| compound | symmetry | theory | remark | heat of formation [eV per atom] |
|---|---|---|---|---|
| hexagonal CaMgOS | No. 186 | MACE-MPA-0 (machine-learned potential) | - | -2.29 |
| BaCaSc4O8 | F-43m | RPA@r2SCAN | - | -3.57 |
| tetragonal Co7GeSi6 | No. 123 | PBEsol | - | -0.48 |
| orthorhombic Si4Ta3Zr3 | No. 38 | PET-OMat-S (machine-learned potential) | - | -0.78 |
| monoclinic Hg3I3P | No. 6 | PET-OMAD-S (machine-learned potential) | - | -0.29 |
| tetragonal Ca2IrO4 | No. 139 | RPA@r2SCAN | - | -2.06 |
| K2NaFeBr6 | Fm-3m | mBEEF | not the ground state | -1.45 |
| CoAu2Cu3Sn6 | P3m1 | HSE06 | doubtful: it includes the strain energy of another functional's geometry | -0.02 |
| cubic In3Pu | No. 221 | PBEsol | - | -0.38 |
| tetragonal Al8AuGa4La2Pt | No. 139 | AM05 | doubtful: it includes the strain energy of another functional's geometry | -0.59 |
| orthorhombic CMo3N2Nb | No. 44 | LDA | doubtful: it includes the strain energy of another functional's geometry | -0.58 |
| orthorhombic Mg4Pt2SrY | No. 38 | LDA | doubtful: it includes the strain energy of another functional's geometry | -0.63 |
| orthorhombic LaRuSi2 | No. 63 | SevenNet-l3i5 (machine-learned potential) | - | -0.83 |
| orthorhombic caesium lead bromide | - | TPSS | doubtful: it includes the strain energy of another functional's geometry | -1.41 |
| cubic Ni7W | No. 225 | OFR2 | doubtful: it includes the strain energy of another functional's geometry | 0.02 |
| tetragonal Mg2SnTe5Zn2 | No. 119 | revTPSS | doubtful: it includes the strain energy of another functional's geometry | -0.47 |
| tetragonal Al2FeMn2Ti2V | No. 115 | PET-OMat-S (machine-learned potential) | - | -0.27 |
| InAl2GaAs2Bi2 | Cm | r2SCAN | - | -0.20 |
| cubic Co12W | No. 204 | optB88-vdW | doubtful: it includes the strain energy of another functional's geometry | 0.22 |
| orthorhombic Bi5InSr2 | No. 65 | HSE06 | - | -0.45 |
| MgZnGe | P63/mmc | PBEsol | - | -0.07 |
| tetragonal Ag4Sc5Tl | No. 123 | r2SCAN | - | -0.31 |
| rhombohedral Ge2PtRuSi2 | No. 166 | RPA@r2SCAN | - | -0.17 |
| trigonal S2SnTe2Zr | No. 164 | LDA | - | -0.83 |
| MgPb4S5 | R-3m | LDA | doubtful: it includes the strain energy of another functional's geometry | -0.86 |
| orthorhombic ClIPb | No. 62 | rev-vdW-DF2 | - | -1.14 |
| ScPd6Si2 | P-62m | PBEsol | - | -0.67 |
| NaBa2O6I | Fm-3m | rSCAN | - | -2.10 |
| trigonal ClCsGeO6 | No. 149 | MACE-MPA-0 (machine-learned potential) | - | -0.58 |
| rhombohedral AlO3Sb | No. 160 | LDA | doubtful: it includes the strain energy of another functional's geometry | -2.41 |
| TiRu4Ge3 | I4/mmm | rev-vdW-DF2 | - | -0.35 |
| trigonal Al2CdGeO6 | No. 164 | LDA | doubtful: it includes the strain energy of another functional's geometry | -2.31 |